First-principles data

| compound | symmetry | system | method | computed min. direct gap [eV] |
|---|---|---|---|---|
| Be4CsP3 | P4/mmm, #123 | +1% [100] uniaxial strain | DD-r2SCANH | 1.740 |